Calculated properties

According to r²SCAN+rVV10, Ca$_4$AsNTe (No. 63) has an average net Bader charge per Ca atom of 1.41 e, an average net Bader charge per As atom of -2.09 e, an average net Bader charge per N atom of -2.02 e and an average net Bader charge per Te atom of -1.55 e.
At the r²SCAN+U+rVV10 level, Cr$_3$Cl$_5$F (No. 65) shows an average net Bader charge per Cr atom of 1.42 e, an average net Bader charge per Cl atom of -0.69 e and an average net Bader charge per F atom of -0.81 e.
According to DFT-r2SCAN, AgSb$_3$S$_5$ (No. 12) has an average net Bader charge per Ag atom of 0.49 e, an average net Bader charge per Sb atom of 1.27 e and an average net Bader charge per S atom of -0.86 e.
At the DFT-r2SCAN level, CaMg2Al6O12 (P-6) shows an average net Bader charge per Ca atom of 1.56 e, an average net Bader charge per Mg atom of 1.76 e, an average net Bader charge per Al atom of 2.58 e and an average net Bader charge per O atom of -1.72 e.
According to DFT-r2SCAN, Mo$_3$WNbTa (No. 11) has an average net Bader charge per Ta atom of 0.44 e, an average net Bader charge per Nb atom of 0.40 e, an average net Bader charge per W atom of -0.27 e and an average net Bader charge per Mo atom of -0.19 e.
At the DFT-r2SCAN level, CuNi$_4$Ca (No. 187) shows an average net Bader charge per Ca atom of 1.37 e, an average net Bader charge per Ni atom of -0.29 e and an average net Bader charge per Cu atom of -0.22 e.
At the DFT-r2SCAN level, Co$_4$HfSi$_2$ (No. 136) shows an average net Bader charge per Hf atom of 1.71 e, an average net Bader charge per Co atom of -0.26 e and an average net Bader charge per Si atom of -0.34 e.
According to r²SCAN+rVV10, AlTl$_4$F$_7$ (No. 12) has an average net Bader charge per Tl atom of 0.83 e, an average net Bader charge per Al atom of 2.64 e and an average net Bader charge per F atom of -0.85 e.
According to r²SCAN+U, Ba3FeO5 (Fmmm) has an average net Bader charge per Ba atom of 1.56 e, an average net Bader charge per Fe atom of 1.73 e and an average net Bader charge per O atom of -1.28 e.
At the DFT-r2SCAN level, Bi$_2$Ga$_2$Au$_7$Mg (No. 12) shows an average net Bader charge per Mg atom of 1.65 e, an average net Bader charge per Au atom of -0.58 e, an average net Bader charge per Ga atom of 0.65 e and an average net Bader charge per Bi atom of 0.55 e.
According to DFT-r2SCAN, Pt$_3$Pd$_2$Ni (No. 15) has an average net Bader charge per Ni atom of 0.51 e, an average net Bader charge per Pd atom of 0.03 e and an average net Bader charge per Pt atom of -0.19 e.
At the DFT-r2SCAN level, PtFe$_4$V (No. 216) shows an average net Bader charge per V atom of 1.10 e, an average net Bader charge per Fe atom of 0.02 e and an average net Bader charge per Pt atom of -1.18 e.
At the DFT-r2SCAN level, Zr$_2$PaLi$_3$Se$_6$ (No. 12) shows an average net Bader charge per Li atom of 0.91 e, an average net Bader charge per Pa atom of 1.94 e, an average net Bader charge per Zr atom of 1.72 e and an average net Bader charge per Se atom of -1.35 e.
At the DFT-r2SCAN level, Mn$_2$AgS$_4$ (No. 227) shows an average net Bader charge per Ag atom of 0.48 e, an average net Bader charge per Mn atom of 1.35 e and an average net Bader charge per S atom of -0.80 e.
According to DFT-r2SCAN, Ti4Mn2In5 (P2/m) has an average net Bader charge per Ti atom of 1.07 e, an average net Bader charge per Mn atom of -0.90 e and an average net Bader charge per In atom of -0.50 e.
According to DFT-r2SCAN, GaIrYCa (No. 38) has an average net Bader charge per Ca atom of 1.33 e, an average net Bader charge per Y atom of 1.61 e, an average net Bader charge per Ir atom of -2.15 e and an average net Bader charge per Ga atom of -0.79 e.
At the DFT-r2SCAN level, TaHf$_3$Sc$_2$N$_6$ (No. 12) shows an average net Bader charge per Sc atom of 1.76 e, an average net Bader charge per Hf atom of 2.11 e, an average net Bader charge per Ta atom of 1.90 e and an average net Bader charge per N atom of -1.96 e.
According to r²SCAN+rVV10, KCmNb$_6$Cl$_{18}$ (No. 146) has an average net Bader charge per K atom of 0.90 e, a Bader partial charge averaged over Cm sites of 2.07 e, an average net Bader charge per Nb atom of 1.39 e and an average net Bader charge per Cl atom of -0.63 e.
At the DFT-r2SCAN level, PdMg$_2$Ca (No. 63) shows an average net Bader charge per Ca atom of 1.32 e, an average net Bader charge per Mg atom of 0.95 e and an average net Bader charge per Pd atom of -3.23 e.
According to DFT-r2SCAN, PtCo$_3$Mn$_4$ (No. 47) has an average net Bader charge per Mn atom of 0.61 e, an average net Bader charge per Co atom of -0.40 e and an average net Bader charge per Pt atom of -1.24 e.
According to DFT-r2SCAN, RhNi$_5$Co$_2$ (No. 55) has an average net Bader charge per Co atom of 0.29 e, an average net Bader charge per Ni atom of -0.03 e and an average net Bader charge per Rh atom of -0.40 e.
According to r²SCAN+rVV10, AlTe (aluminium monotelluride) (No. 12) has an average net Bader charge per Te atom of -1.35 e.
At the DFT-r2SCAN level, Au$_3$Pd$_6$Sb (No. 11) shows an average net Bader charge per Pd atom of -0.06 e, an average net Bader charge per Au atom of -0.13 e and an average net Bader charge per Sb atom of 0.71 e.
According to DFT-r2SCAN, CuPd$_3$Nb$_2$ (No. 123) has an average net Bader charge per Nb atom of 0.97 e, an average net Bader charge per Pd atom of -0.71 e and an average net Bader charge per Cu atom of 0.18 e.